DFT results

r2SCAN predicts that the (110) face of IrRu2Sc3 (P4/mmm) (6.7 Å thin film) has an average nearest-neighbor distance of 2.731 Å, a film thickness measured between the outermost atomic centers of 4.581 Å and a smallest interatomic separation of 2.698 Å.

r2SCAN+D4 predicts that Al7As3InP5 (Cm) has a computed largest Eg near the Fermi energy of 1.690 eV and a computed HOMO-LUMO gap of 1.690 eV.

r2SCAN gives a neutral Sc vacancy (14-fold site) in Sc5Ge2Te2 (Cmce) (36-atom cell, from the pure elements) a defect formation enthalpy ΔHf of 1.41 eV.

HSE06 gives neutral interstitial aluminum in AlSZr3 (Cmcm) (30 atoms per supercell, pure elements as reference) (remark: doubtful: it includes the strain energy of another functional's geometry) a defect formation enthalpy ΔHf of 2.17 eV.

r2SCAN predicts that neutral nitrogen at an interstitial site in Hf4O (R-3) (30 atoms/cell) has a largest atomic shift in the host crystal of 0.053 Å.

r2SCAN+SOC gives neutral gold on the selenium site in AuSeTe (P2/c) (24 atoms/cell) an average DOS within approximately ±0.4 eV of the Fermi level of 0.297 states/eV per atom.

LDA predicts that a silicon dopant on an aluminum site (site 2 of 3) in Al3AsGa5Sb7 (Pmm2) (sublattice concentration 1/6) (remark: doubtful: it includes the strain energy of another functional's geometry) has a substitution energy E_sub of 1.04 eV.

r2SCAN+SOC predicts that the (100) face of Br4Cs2I2Tc (I4/mmm) (7.8 Å thin film) has a WF of 5.53 eV.

LDA predicts that a (100) surface slab of GeS5Sc5 (slab thickness of about 11 Å, surface indexed in the ordered cell) has a WF of 3.97 eV.

optB86b-vdW predicts that the (100) surface of FrLiPo (P4/nmm) (15.4 Å film) has a computed energy band gap of 1.16 eV.

PET-OMat-S (machine-learned potential) predicts that a neutral vacancy on the aluminum sublattice (next to 4 P) in Al3As2InP2 (P-4m2) (32 atoms per supercell, pure elements as reference) has a defect formation enthalpy ΔHf of 4.58 eV.

SevenNet-0 (machine-learned potential) predicts that AgHfZn (P4/nmm) (remark: doubtful: it relaxed to a cell whose proportions differ from the given one's by over 8%) has a V/N of 18.3 A^3/atom.

r2SCAN predicts that In substituting for Ir in La2RuIr3 (P63/mmc) (5.56% In) has a unit-cell parameter a of 5.470 Å, a unit cell dimension c of 8.933 Å, an average of the 6 shortest interatomic distances from the doping site of 2.776 Å and a change in average atomic volume of 1.194 %.

MACE-MPA-0 (machine-learned potential) predicts that Zr3Co3Zn2Hg (Amm2) has a vt (polycrystal) of 2.267 km s⁻¹ and a θD from elastic constants of 298.6 K.

LDA predicts that the (110) surface of GaAlGe (F-43m) (8.8 Å film) has a computed energy band gap of 0.00 eV.

HSE06 gives the (101) face of GeMg2Se4 (I-42m) (15.7 Å thin film) an E_vac − E_CBM of 3.90 eV.